First-principles data

crystal & symmetry & system & functional & remark & result \\
\hline
an adatom of Sn on free-standing monolayer 1T-PtSe2 & - & - & rev-vdW-DF2 & depends on the cell's size; not checked against measurements & binding energy of the free neutral atom to the sheet (positive if bound) 2.26 eV \\
loss of one H atom from adsorbed N2H4 to the Mo(110) surface, leaving NH2NH* and H*, at a N(CH3)2 precoverage of 4.5 per nm² & - & cell cross-section 1.12 nm^2 & optB88-vdW//rev-vdW-DF2 & the same calculation in rev-vdW-DF2 missed its lab check on clean surfaces' barriers; the layer rearranges into a higher form than its reference, and a lower one may exist & activation barrier from the adsorbed reactant 0.58 eV; reverse activation barrier from the separately adsorbed products 1.85 eV; energy of the transition state less that on the clean surface, both relative to the gas 0.85 eV \\
amorphous mixed oxide of indium, gallium and zinc in the atomic proportions 2:3:1 & - & O atom (neighbours Zn at 2.06 Å (which has 5 O), In at 2.14 Å (5 O), In at 2.17 Å (6 O), In at 2.30 Å (6 O)), sample 8, generated by quenching, no defect introduced, smeared by 1 eV, energy axis anchored to the peak position measured for ZnO & r2SCAN with a full core hole & such values missed their lab check; a learned potential made the glass & onset of the O K-edge absorption (where the cross-section reaches 0.25 Mb) 531.78 eV; centroid of the O K-edge absorption (over 528 to 548 eV) 538.09 eV; peak energy of the O K-edge absorption (1st of 3 peaks) 533.5 eV; peak energy of the O K-edge absorption (2nd of 3 peaks) 538.8 eV; peak energy of the O K-edge absorption (3rd of 3 peaks) 542.4 eV \\
rutile SnO2 & P4_2/mnm & Ga_{Sn}-Ta_{Sn} complex, charge +1, spin 1/2, about Cs symmetry, nucleus: Ta with 6 O at 1.90 to 2.06 Å, part of the defect, 4.83 Å from the atom with the most spin & HSE & transition-metal guests' couplings missed their lab check; the PAW potential made test molecules' isotropic parts too large; the isotropic part lacks core polarization; in a test radical the isotropic part was over 25% off the all-electron value & principal ¹⁸¹Ta hyperfine value (smallest in size) -0.18 MHz; principal ¹⁸¹Ta hyperfine value (middle in size) -0.38 MHz; principal ¹⁸¹Ta hyperfine value (largest in size) -0.45 MHz \\
zircon-type ZrSiO4 & - & Y_{Zr}-V_{O} complex, lowest-energy structure taken separately for each charge & r²SCAN & not checked against measurements & lowest principal value of the elastic dipole (positive if it expands the crystal) (charge +1, Fermi level at the valence band top) 4.9 eV; middle principal value of the elastic dipole (positive if it expands the crystal) (charge +1, Fermi level at the valence band top) 9.5 eV; highest principal value of the elastic dipole (positive if it expands the crystal) (charge +1, Fermi level at the valence band top) 18.4 eV \\
CH3(ads) on (Al,Rh)-terminated RhAl(110) with preadsorbed Al (9.9 nm⁻²) & - & cell cross-section 1.01 nm^2 & optB88-vdW//rev-vdW-DF2 & the same calculation in rev-vdW-DF2 missed its lab check on clean surfaces & adsorption energy (negative if bound) -2.81 eV; change in adsorption energy from the clean surface (positive if weaker) -0.98 eV \\
amorphous In-Ga-Zn oxide (In:Ga:Zn = 10:1:1) & - & In atom (bonded to 5 O; 2.45 Å from the defect) at an O vacancy (charge +2; the missing O was bonded to 3 In and 1 Ga; nearest metals Ga at 2.0 Å, In at 2.3 Å, In at 2.4 Å, In at 2.9 Å and In at 3.5 Å) & LAK on r2SCAN geometries & such values missed their lab check, which had only other elements; a learned potential made the glass; includes a lasting rearrangement of the glass; the sign means little, as η is near 1 & quadrupole coupling C_Q of ¹¹⁵In -189 MHz \\
•Si≡C3 defect near the interface of SiO2 on polar-face 4H-SiC in model 3 & - & 0.6 Å into the 4H-SiC from interface 1, the Si face, (0001), of 4H-SiC against SiO2, total charge 0, reaction: Si• + H2O → Si-OH + H & LC-ωPBE & one path at one site in one model; the released atom ends up bonded, not free; the top is that of the reactants' approach, before the bond breaks; not checked against measurements & energy of the transition state relative to the neutral dangling bond alone and H2O in the gas 0.30 eV \\